Computed values

Formula & Space group & Theory & Shear modulus of elasticity [GPa] & Young's modulus E [GPa] \\
\hline
Al$_{4}$InAs$_{5}$ & No. 4 & r2SCAN+rVV10 & 40 & 101 \\
Sc7B8O3 & R-3m & DFT (r2SCAN) & 173 & 400 \\
NiRhIn2 & Fm-3m & r2SCAN+rVV10 & 30.7 & 86.6 \\
Sr2In & Pnma & DFT (r2SCAN) & 12 & 30 \\
LaTl$_{2}$NaS$_{3}$ & No. 11 & r2SCAN+rVV10 & 13.8 & 35.1 \\
VIrO$_{4}$ & No. 109 & r2SCAN+U & 113 & 297 \\
RuW$_{3}$P$_{4}$ & No. 6 & DFT (r2SCAN) & 111 & 286 \\
Y$_{4}$Sb$_{3}$O$_{16}$As & No. 5 & DFT (r2SCAN) & 44 & 121 \\
OsBa$_{2}$H$_{6}$ & No. 225 & DFT (r2SCAN) & 22 & 56 \\
Cu$_{2}$Nb$_{3}$Hf$_{2}$ & No. 65 & DFT (r2SCAN) & 48 & 129 \\
Mn$_{2}$AgLaSr$_{3}$O$_{9}$ & No. 143 & r2SCAN+U & 60 & 154 \\
AlNi$_{2}$Ti$_{3}$ & No. 227 & DFT-PBEsol & 29 & 81 \\
MgSi4C4 & R-3m & DFT (r2SCAN) & 165 & 384 \\
Mg$_{6}$YbDy & No. 123 & DFT (r2SCAN) & 27 & 66 \\
PbSrBa & No. 62 & DFT (r2SCAN) & 15 & 37 \\
PbBa$_{3}$Te$_{4}$ & No. 47 & r2SCAN+rVV10 & 19 & 48 \\
CuAc$_{2}$SbSe$_{5}$ & No. 62 & r2SCAN+rVV10 & 26 & 69 \\
AlInO$_{3}$ & No. 161 & DFT (r2SCAN) & 108 & 273 \\
ScYTe$_{6}$ & No. 59 & r2SCAN+rVV10 & 23 & 60 \\
AlFe$_{4}$CuS$_{8}$ & No. 160 & DFT (r2SCAN) & 38 & 97 \\
Ru$_{2}$ScGe & No. 225 & DFT (r2SCAN) & 82 & 217 \\
MgLa$_{2}$Si$_{2}$S$_{2}$ & No. 166 & DFT-PBEsol & 37 & 96 \\
Cd$_{4}$TlO$_{5}$ & No. 87 & DFT-PBEsol & 46 & 124 \\
InTlRh$_{2}$Nb$_{2}$Li$_{2}$ & No. 115 & r2SCAN+rVV10 & 65 & 172 \\
Hf$_{2}$BTe & No. 194 & DFT (r2SCAN) & 93 & 226 \\
Cs2HfGe2O6 & R-3m & r2SCAN+rVV10 & 63 & 160 \\
SnTi$_{2}$Al$_{2}$Si$_{2}$O$_{13}$ & No. 149 & DFT (r2SCAN) & 90 & 233 \\
CsRbHfWB2O9 & C2 & DFT (r2SCAN) & 19 & 47 \\
PtHfSi & No. 216 & DFT (r2SCAN) & 73 & 192 \\
BaN$_{4}$ & No. 62 & DFT (r2SCAN) & 13 & 34 \\
CuTmO$_{3}$ & No. 62 & r2SCAN+U+rVV10 & 92 & 240 \\
V$_{2}$HfMgN$_{4}$ & No. 164 & DFT (r2SCAN) & 169 & 414 \\